Computed values

Crystal	Symmetry	Functional	Remark	Result
AlSc4N5	R-3m	DFT (PBEsol)	-	crystallographic density D_x 4.345 g/cm^3; mean nearest-neighbour distance 2.186 angstrom; cell length a 3.110 angstrom; cell parameter along the c axis 37.90 angstrom; mean distance d_avg of the 6 nearest atoms from the Al site 2.119 angstrom
GeZnO2	R-3m	DFT (PBE)	doubtful	relative permittivity ε_r (electronic contribution, averaged over directions) 9.140